Computed values

We ran MACE-MPA-0 (machine-learned potential) on Ba3Ag2Cd2As4 in P-3m1 and found that its elastic stiffness c44 is 23.33 GPa, its Poisson's ratio νH in the Hill approximation is 0.254, its longitudinal acoustic velocity (polycrystalline average) is 3.633 km/s, its polycrystalline transverse sound velocity is 2.086 km/s and its elastic Debye temperature θD is 226.3 K. When TiMo2SiC4 in P3m1 is calculated with DFT-HSE06, the elastic stiffness c44 is 85.67 GPa, the Poisson's ratio νH in the Hill approximation is 0.340, the longitudinal acoustic velocity (polycrystalline average) is 7.555 km/s, the polycrystalline transverse sound velocity is 3.723 km/s and the elastic Debye temperature θD is 544.5 K. We ran DFT-PBEsol on Y4C3 in I-43d and found that its elastic stiffness c44 is 28.86 GPa, its Poisson's ratio νH in the Hill approximation is 0.338, its longitudinal acoustic velocity (polycrystalline average) is 4.820 km/s, its polycrystalline transverse sound velocity is 2.384 km/s and its elastic Debye temperature θD is 311.0 K. We ran PET-OMat-S (machine-learned potential) on YZrTi2P2 in I4mm and found that its elastic stiffness c44 is 83.47 GPa, its Poisson's ratio νH in the Hill approximation is 0.240, its longitudinal acoustic velocity (polycrystalline average) is 6.377 km/s, its polycrystalline transverse sound velocity is 3.728 km/s and its elastic Debye temperature θD is 472.8 K. When InGa5P5Sb in P3m1 is calculated with DFT-PBEsol, the elastic stiffness c44 is 33.61 GPa, the Poisson's ratio νH in the Hill approximation is 0.265, the HV (empirical estimate) is 5.969 GPa, the longitudinal acoustic velocity (polycrystalline average) is 5.188 km/s, the polycrystalline transverse sound velocity is 2.933 km/s and the elastic Debye temperature θD is 345.1 K. We ran SevenNet-l3i5 (machine-learned potential) on IrNiCu4 in P4/mmm and found that its elastic stiffness c44 is 84.90 GPa, its Poisson's ratio νH in the Hill approximation is 0.363, its longitudinal acoustic velocity (polycrystalline average) is 4.673 km/s, its polycrystalline transverse sound velocity is 2.164 km/s and its elastic Debye temperature θD is 315.1 K. When Sn9Si in I-4 is calculated with MACE-MPA-0 (machine-learned potential), the elastic stiffness c44 is 14.10 GPa, the max. Γ phonon freq. (computed cell) is 267.8 cm-1, the Poisson's ratio νH in the Hill approximation is 0.358, the HV (empirical estimate) is 1.789 GPa, the longitudinal acoustic velocity (polycrystalline average) is 3.145 km/s and the polycrystalline transverse sound velocity is 1.480 km/s. We ran PET-OMAD-S (machine-learned potential) on Ti3VC2N2 in P4mm and found that its elastic stiffness c44 is 145.9 GPa, its Poisson's ratio νH in the Hill approximation is 0.231, its longitudinal acoustic velocity (polycrystalline average) is 9.546 km/s, its polycrystalline transverse sound velocity is 5.646 km/s and its elastic Debye temperature θD is 885.4 K. We ran PET-OMat-S (machine-learned potential) on Ta3TiV2C6 in P4mm and found that its elastic stiffness c44 is 151.2 GPa, its Poisson's ratio νH in the Hill approximation is 0.241, its longitudinal acoustic velocity (polycrystalline average) is 7.268 km/s, its polycrystalline transverse sound velocity is 4.244 km/s and its elastic Debye temperature θD is 641.2 K. We ran MACE-MPA-0 (machine-learned potential) on TiRu5Si4 in P4/mmm and found that its elastic stiffness c44 is 92.39 GPa, its Poisson's ratio νH in the Hill approximation is 0.319, its longitudinal acoustic velocity (polycrystalline average) is 7.169 km/s, its polycrystalline transverse sound velocity is 3.696 km/s and its elastic Debye temperature θD is 525.2 K. We ran PET-MAD-S 1.6 (machine-learned potential) on Na2PbS2 in P-3m1 and found that its elastic stiffness c44 is 26.12 GPa, its Poisson's ratio νH in the Hill approximation is 0.280, its longitudinal acoustic velocity (polycrystalline average) is 3.956 km/s, its polycrystalline transverse sound velocity is 2.187 km/s and its elastic Debye temperature θD is 250.0 K. When rubidium hexachlorotellurate in I4/m is calculated with SevenNet-l3i5 (machine-learned potential), the elastic stiffness c44 is 1.73 GPa, the max. Γ phonon freq. (computed cell) is 270.7 cm-1, the Poisson's ratio νH in the Hill approximation is 0.363, the longitudinal acoustic velocity (polycrystalline average) is 2.023 km/s, the polycrystalline transverse sound velocity is 0.939 km/s and the elastic Debye temperature θD is 98.16 K. We ran PET-OMAD-S (machine-learned potential) on tetragonal silicon disulfide and found that its elastic stiffness c44 is 30.78 GPa, its Poisson's ratio νH in the Hill approximation is 0.240, its longitudinal acoustic velocity (polycrystalline average) is 4.317 km/s, its polycrystalline transverse sound velocity is 2.523 km/s and its elastic Debye temperature θD is 298.4 K. We ran rev-vdW-DF2 on PdAlSn in F-43m and found that its elastic stiffness c44 is 32.28 GPa, its Poisson's ratio νH in the Hill approximation is 0.360, its longitudinal acoustic velocity (polycrystalline average) is 4.371 km/s, its polycrystalline transverse sound velocity is 2.046 km/s and its elastic Debye temperature θD is 253.6 K. We ran PET-OMat-S (machine-learned potential) on Ga2Al3As4Sb in R3m and found that its elastic stiffness c44 is 31.72 GPa, its Poisson's ratio νH in the Hill approximation is 0.249, its HV (empirical estimate) is 5.331 GPa, its longitudinal acoustic velocity (polycrystalline average) is 4.976 km/s, its polycrystalline transverse sound velocity is 2.875 km/s and its elastic Debye temperature θD is 325.2 K. When Mg2SeTe in R-3m is calculated with PET-OMat-S (machine-learned potential), the elastic stiffness c44 is 35.00 GPa, the Poisson's ratio νH in the Hill approximation is 0.228, the longitudinal acoustic velocity (polycrystalline average) is 4.719 km/s, the polycrystalline transverse sound velocity is 2.803 km/s and the elastic Debye temperature θD is 321.4 K. When ZrPdGe in P-62m is calculated with MACE-MPA-0 (machine-learned potential), the elastic stiffness c44 is 103.0 GPa, the Poisson's ratio νH in the Hill approximation is 0.290, the longitudinal acoustic velocity (polycrystalline average) is 5.205 km/s, the polycrystalline transverse sound velocity is 2.830 km/s and the elastic Debye temperature θD is 362.8 K. When LaScSbTe in R3m is calculated with MACE-MPA-0 (machine-learned potential), the elastic stiffness c44 is 43.83 GPa, the Poisson's ratio νH in the Hill approximation is 0.272, the longitudinal acoustic velocity (polycrystalline average) is 3.980 km/s, the polycrystalline transverse sound velocity is 2.228 km/s and the elastic Debye temperature θD is 237.8 K. When BaRuRhP2 in I-4m2 is calculated with SevenNet-l3i5 (machine-learned potential), the elastic stiffness c44 is 20.46 GPa, the Poisson's ratio νH in the Hill approximation is 0.328, the longitudinal acoustic velocity (polycrystalline average) is 4.369 km/s, the polycrystalline transverse sound velocity is 2.210 km/s and the elastic Debye temperature θD is 270.1 K. We ran MACE-MPA-0 (machine-learned potential) on In4SbAsBi2 in I-4 and found that its elastic stiffness c44 is 19.47 GPa, its Poisson's ratio νH in the Hill approximation is 0.344, its longitudinal acoustic velocity (polycrystalline average) is 3.013 km/s, its polycrystalline transverse sound velocity is 1.471 km/s and its elastic Debye temperature θD is 148.8 K. When TaAlC2 in P4/mmm is calculated with SevenNet-0 (machine-learned potential), the elastic stiffness c44 is 122.5 GPa, the Poisson's ratio νH in the Hill approximation is 0.248, the longitudinal acoustic velocity (polycrystalline average) is 6.654 km/s, the polycrystalline transverse sound velocity is 3.849 km/s and the elastic Debye temperature θD is 577.2 K. When PtAgZn6 in P-6m2 is calculated with PET-OMAD-S (machine-learned potential), the elastic stiffness c44 is 40.47 GPa, the Poisson's ratio νH in the Hill approximation is 0.359, the longitudinal acoustic velocity (polycrystalline average) is 4.182 km/s, the polycrystalline transverse sound velocity is 1.960 km/s and the elastic Debye temperature θD is 272.3 K. When YHfNbO6 in P-31c is calculated with SevenNet-0 (machine-learned potential), the elastic stiffness c44 is 67.59 GPa, the Poisson's ratio νH in the Hill approximation is 0.312, the longitudinal acoustic velocity (polycrystalline average) is 5.948 km/s, the polycrystalline transverse sound velocity is 3.107 km/s and the elastic Debye temperature θD is 434.5 K. When MgAgIn in F-43m is calculated with DFT-r2SCAN, the elastic stiffness c44 is 18.28 GPa, the Poisson's ratio νH in the Hill approximation is 0.367, the longitudinal acoustic velocity (polycrystalline average) is 3.684 km/s, the polycrystalline transverse sound velocity is 1.687 km/s and the elastic Debye temperature θD is 199.6 K. When YPtPdIn in F-43m is calculated with DFT-PBEsol, the elastic stiffness c44 is 44.42 GPa, the Drude ħω_p (rms average over x, y and z) is 5.861 eV, the ρ0λ averaged over transport directions is 10.56 10⁻¹⁶ Ω m², the Poisson's ratio νH in the Hill approximation is 0.388, the longitudinal acoustic velocity (polycrystalline average) is 3.923 km/s and the polycrystalline transverse sound velocity is 1.681 km/s. We ran AM05 on HfPdGe in F-43m and found that its elastic stiffness c44 is 81.24 GPa, its Poisson's ratio νH in the Hill approximation is 0.322, its longitudinal acoustic velocity (polycrystalline average) is 4.655 km/s, its polycrystalline transverse sound velocity is 2.386 km/s and its elastic Debye temperature θD is 301.0 K. When Al4NPAs2 in P-42m is calculated with PET-MAD-S 1.6 (machine-learned potential), the elastic stiffness c44 is 73.44 GPa, the Poisson's ratio νH in the Hill approximation is 0.250, the HV (empirical estimate) is 8.644 GPa, the longitudinal acoustic velocity (polycrystalline average) is 7.093 km/s, the polycrystalline transverse sound velocity is 4.097 km/s and the elastic Debye temperature θD is 512.7 K. We ran MACE-MPA-0 (machine-learned potential) on CdPbSb2 in I-42d and found that its elastic stiffness c44 is 15.90 GPa, its max. Γ phonon freq. (computed cell) is 155.4 cm-1, its Poisson's ratio νH in the Hill approximation is 0.383, its longitudinal acoustic velocity (polycrystalline average) is 2.918 km/s, its polycrystalline transverse sound velocity is 1.270 km/s and its elastic Debye temperature θD is 128.6 K. When YLaAl2Si2 in P-3m1 is calculated with PET-OMAD-S (machine-learned potential), the elastic stiffness c44 is 61.61 GPa, the Poisson's ratio νH in the Hill approximation is 0.236, the longitudinal acoustic velocity (polycrystalline average) is 5.729 km/s, the polycrystalline transverse sound velocity is 3.366 km/s and the elastic Debye temperature θD is 402.6 K. When LaMg6Al2 in P4/mmm is calculated with PET-OMat-S (machine-learned potential), the elastic stiffness c44 is 31.48 GPa, the Poisson's ratio νH in the Hill approximation is 0.256, the longitudinal acoustic velocity (polycrystalline average) is 5.371 km/s, the polycrystalline transverse sound velocity is 3.077 km/s and the elastic Debye temperature θD is 355.2 K. When Mg2GeSe4 in I-42m is calculated with PET-OMat-S (machine-learned potential), the elastic stiffness c44 is 18.41 GPa, the Poisson's ratio νH in the Hill approximation is 0.310, the longitudinal acoustic velocity (polycrystalline average) is 3.374 km/s, the polycrystalline transverse sound velocity is 1.771 km/s and the elastic Debye temperature θD is 193.3 K. We ran PET-OMat-S (machine-learned potential) on In3GaSb4 in R3m and found that its elastic stiffness c44 is 15.90 GPa, its Poisson's ratio νH in the Hill approximation is 0.296, its HV (empirical estimate) is 2.732 GPa, its longitudinal acoustic velocity (polycrystalline average) is 3.418 km/s, its polycrystalline transverse sound velocity is 1.839 km/s and its elastic Debye temperature θD is 186.9 K.